Simulation summary

Hg3Zn5SSe7 (Pm), neutral lithium interstitial (Li_i), cell size N_atoms = 32
functional: r²SCAN+rVV10
calculated largest spacing between adjacent energy levels near the Fermi level: 0.656 eV
calculated ε(lowest unoccupied) − ε(highest occupied): 0.000 eV

Cu2SiS3 (Cmc21), antimony-for-copper substitution (Sb_Cu), site fraction 1/12
functional: DFT (PBEsol)
ΔE_sub: 2.7 eV

Y8GaAl2 (P-1), neutral Al interstitial, 33-atom cell
functional: r2SCAN meta-GGA
electronic density of states near the Fermi level (within about 0.4 eV): 0.905 states/eV per atom

AgBi2F8 (C2/m)
functional: r2SCAN meta-GGA
length of lattice vector a: 14.72 Å
lattice parameter b: 3.637 Å
c-axis lattice parameter: 5.817 Å

Ti2MnSe6 (C2/m)
functional: r²SCAN+rVV10
calculated band-gap energy: 0.0 eV

Ir2PdSn4 (R-3m)
functional: DFT (PBEsol)
calculated band-gap energy: 0.0 eV

Ta2NbW5 (P-4m2)
functional: BEEF-vdW
electronic density of states near the Fermi level (within about 0.4 eV): 0.559 states/eV per atom

Sc7Co2S2 (Imm2), (010) slab, d_slab = 20.3 Å
functional: r2SCAN meta-GGA
mean nearest-neighbour distance: 2.562 Å
z_max − z_min of the slab's atomic positions: 19.03 Å
minimum distance between any two atoms: 2.398 Å

Mg2Rh5NiB2 (P4/mbm), neutral Ni vacancy, 40-atom cell, from the pure elements
functional: DFT (PBEsol)
ΔE_f: 1.2 eV

Al5Ge (Cmmm), neutral germanium on the aluminum site (Ge_Al) (site 3 of 3), cell size N_atoms = 36
functional: HSE06 hybrid DFT
electronic density of states near the Fermi level (within about 0.4 eV): 0.353 states/eV per atom

Sr2ScAgTe4 (P2/m)
functional: PET-OMAD-S (machine-learned potential)
compression modulus: 44 GPa

SrY2Sn9 (P4/mmm), neutral missing tin atom (v_Sn) (site 4 of 4), cell size N_atoms = 24
functional: optB88-vdW
electronic density of states near the Fermi level (within about 0.4 eV): 0.489 states/eV per atom

ZrOsAs (P-62m), (10-10) slab, d_slab = 5.7 Å
functional: DFT (PBEsol)
electronic density of states near the Fermi level (within about 0.2 eV): 0.699 states/eV per atom

SrTiSn3 (P63/mmc), (11-20) slab, d_slab = 6.9 Å
functional: r2SCAN meta-GGA
calculated band-gap energy: 0.0 eV

LiBaBO3 (P21/c), germanium-for-boron substitution (Ge_B), site fraction 1/8
functional: r²SCAN+rVV10
calculated largest spacing between adjacent energy levels near the Fermi level: 2.178 eV
calculated ε(lowest unoccupied) − ε(highest occupied): 1.380 eV

WGe2 (I4/mmm), As substituting for Ge, 1 in 18
functional: r²SCAN+SOC
remark: doubtful: it includes the strain energy of another functional's geometry
ΔE_sub: 0.3 eV